tetragonal TlAcOBr2 (P4/nmm)
functional: DFT (r2SCAN)
Eg (r2SCAN, no SOC): 2.45 eV

monoclinic Tl2PbCeSe4 (P2/m)
functional: DFT (r2SCAN)
Eg (r2SCAN, no SOC): 0.16 eV